DFT results

HSE06 on r2SCAN geometries gives an In atom (bonded to 5 O at 2.07 to 2.22 Å) (the lower in coupling of 2 such) in a-InZnO (In:Zn = 5:1) (defect-free quenched configuration #7) (remark: such values missed their lab check, which had only other elements; a learned potential made the glass) a QCC C_Q for In-115 of 318 MHz.
r²SCAN gives an In atom (bonded to 6 O at 2.06 to 2.42 Å) in a-InZnO (In:Zn = 1:2) (defect-free quenched configuration #7) (remark: such values missed their lab check, which had only other elements; a learned potential made the glass) a QCC C_Q for In-115 of -211 MHz and an asymmetry parameter of the nuclear quadrupole interaction of 0.89.
LAK on r2SCAN geometries gives an In atom (bonded to 6 O; 3.78 Å from the defect) at interstitial H (charge -1; as a hydroxyl; nearest metals In at 2.7 Å, In at 2.8 Å, In at 2.8 Å, In at 3.0 Å and In at 3.0 Å) in a-In–Ga–Zn–O with cation ratio In:Ga:Zn = 10:1:1 (remark: such values missed their lab check, which had only other elements; a learned potential made the glass; metals trap two of the electrons, and in HSE06 such forms are almost never as stable as charge +1; includes a lasting rearrangement of the glass) a QCC C_Q for In-115 of 356 MHz.
r²SCAN gives an In atom (bonded to 6 O; 2.72 Å from the defect) at an O vacancy (charge +2; the missing O was bonded to 1 In, 2 Ga and 1 Zn; nearest metals In at 2.0 Å, Ga at 2.3 Å, Zn at 2.4 Å, Ga at 2.4 Å and In at 2.7 Å) in a-In–Ga–Zn–O with cation ratio In:Ga:Zn = 1:3:2 (remark: such values missed their lab check, which had only other elements; a learned potential made the glass; includes a lasting rearrangement of the glass) a QCC C_Q for In-115 of 292 MHz and an asymmetry parameter of the nuclear quadrupole interaction of 0.65.